Calculations on LaCoH6 (R-3m) (-1.5% biaxial strain in the (0001) plane, other dimensions held) with HSE06 yield a theoretical direct gap E$_g$,dir of 3.384 eV. With HISS, we obtain for Pt$_3$CoSi$_8$ (Pm$\bar{3}$m) a volume of 14.6 A^3/atom. Calculations on AlGa$_2$In$_2$N$_5$ (R3m) with LDA yield an average electron effective mass of 0.10 m_0. Calculations on ZrY$_2$P$_3$ (I4/mmm) with r²SCAN yield an E$_f$ of -1.74 eV per atom. Calculations on InPS$_4$ (I$\bar{4}$) with PBEsol+D3(BJ) (remark: doubtful: it includes the strain energy of another functional's geometry) yield an E$_f$ of -0.47 eV per atom. Calculations on CaZr2TeO8 (Cmmm) with MACE-MPA-0 (machine-learned potential) yield a volume of 13.3 A^3/atom. With HSE03, we obtain for SnZn$_2$Hf$_2$ (Cmmm) a volume of 18.7 A^3/atom. Calculations on Pb$_8$Ca$_3$Ba (R32) with HISS yield a volume of 36.9 A^3/atom. Calculations on Li$_3$HF$_2$ (P$\bar{3}$m1) with r²SCAN yield a volume of 8.0 A^3/atom. Calculations on SnTiScN (P$\bar{3}$m1) with HSE12+SOC yield a theoretical band gap E$_g$ of 0.00 eV. Calculations on In2AlP2As (I-4m2) (-1.6% biaxial strain in the (001) plane) with r²SCAN (remark: without LO-TO splitting) yield a highest-frequency Γ mode without LO–TO splitting of 412 cm^-1. With r²SCAN, we obtain for Tl2S (P-3m1) a lowest optical phonon frequency at Γ (imaginary shown as negative) of 44.57 cm^-1. Calculations on Mo$_5$Nb$_3$ (P4mm) with PET-MAD-S 1.6 (machine-learned potential) yield a lowest optical phonon frequency at Γ (imaginary shown as negative) of 60.60 cm^-1. Calculations on Nb$_2$Sc$_5$O$_{12}$ (C2/m) (biaxially strained by -1% in the (100) plane) with PET-MAD-S 1.6 (machine-learned potential) yield a lowest optical phonon frequency at Γ (imaginary shown as negative) of 104.8 cm^-1. Calculations on Zn$_2$AuMg (I4/mmm) with PBEsol yield a lowest optical phonon frequency at Γ (imaginary shown as negative) of 108.6 cm^-1, a basal-plane ρ$_e$-ph at 300 K of 5.486 μΩ cm, a phonon contribution to the c-axis resistivity at 300 K of 10.77 μΩ cm, a λ of 0.257 and an electron mean free path at 300 K of 20.57 nm. Calculations on NbTiSe$_4$ (P2/m) with PBEsol+DMFT yield a largest paramagnetic-state d-shell local moment at long times of 0.161 μB, a largest equal-time local magnetic moment of any d shell of 1.696 μB and a quasiparticle mass renormalization of 1.124. Calculations on HfSnO$_3$ (R3m) with revTPSS (remark: doubtful: it includes the strain energy of another functional's geometry) yield an E$_f$ of -2.57 eV per atom. Calculations on Zn$_4$Te$_3$Se (P$\bar{4}$3m) with B1WC (remark: doubtful: it includes the strain energy of another functional's geometry) yield a ΔH$_{mix}$ relative to ZnTe (F$\bar{4}$3m) and ZnSe (F$\bar{4}$3m) of 17.12 meV per atom. With HSE06, we obtain for Ag2Ni3Sn2 (R-3m) an electronic density of states near the Fermi level (within about 0.2 eV) of 0.338 states/eV per atom. With HSE06, we obtain for CuLa$_2$ (Pnnm) (remark: doubtful: it relaxed to a cell whose proportions differ from the given one's by over 8%) an E$_f$ of 0.08 eV per atom. Calculations on VHfSi$_2$O$_7$ (C2) with rSCAN yield a magnetic moment per atom of 0.27 μB/atom. Calculations on Nb6AlIn2C3 (Cm) with r2SCAN+SOC (remark: doubtful: it includes the strain energy of another functional's geometry) yield an E$_f$ of -0.57 eV per atom. With r2SCAN+D4, we obtain for Au$_2$KCs$_3$AsP (Pm) an orientationally averaged effective hole mass (harmonic average) of 1.342 m_0. With PBEsol, we obtain for AlTaTi (P6$_3$/mmc) a ρ(300 K) of 27.9 μΩ cm. With PBEsol, we obtain for TlSb$_2$O$_4$Br (P4/mmm) an elastic stiffness coefficient c$_{13}$ of 36.97 GPa, an elastic stiffness coefficient c$_{33}$ of 83.64 GPa, an elastic stiffness coefficient c$_{44}$ of 22.63 GPa, a median photon energy of the optical transitions of 5.148 eV, a VRH Poisson's ratio of 0.297 and an isotropic aggregate V$_P$ of 4.058 km s⁻¹. With PET-OMAD-S (machine-learned potential), we obtain for Ga$_2$InN$_3$ (Imm2) (at p = 7.5 GPa) a volume of 12.1 A^3/atom. Calculations on Bi$_2$ScNaO$_6$ (R3) (biaxially strained by +1.5% in the (0001) plane) with r²SCAN yield a lowest optical phonon frequency at Γ (imaginary shown as negative) of 108.3 cm^-1. With r2SCAN+D3(BJ)-ATM, we obtain for LuNbO$_4$ (lutetium orthoniobate) (P2$_1$/c) (remark: without LO-TO splitting) a highest-frequency Γ mode without LO–TO splitting of 825 cm^-1. With r2SCAN+SOC, we obtain for CuMg$_2$Sr (R3m) an electronic density of states near the Fermi level (within about 0.2 eV) of 0.629 states/eV per atom and an avg. Fermi velocity v$_F$ of 5.863 10⁵ m/s. Calculations on Ga$_5$P$_4$Sb (I$\bar{4}$) with PBEsol yield an elastic stiffness coefficient c$_{13}$ of 53.98 GPa, an elastic stiffness coefficient c$_{33}$ of 121.6 GPa, an elastic stiffness coefficient c$_{44}$ of 60.26 GPa, a VRH Poisson's ratio of 0.242, an empirically predicted hardness H$_V$ of 7.197 GPa and an isotropic aggregate V$_P$ of 5.525 km s⁻¹. Calculations on AlY$_2$Si$_2$ (Immm) with HISS (remark: without LO-TO splitting) yield a highest-frequency Γ mode without LO–TO splitting of 403 cm^-1. Calculations on AuNbTi$_2$ (Fm$\bar{3}$m) with r²SCAN yield a theoretical density of 9.679 g/cc, a mean distance to the closest neighbouring atom of 2.780 Å, a unit-cell parameter a of 6.420 Å and an average Au-site bond length (8 nearest neighbors) of 2.780 Å.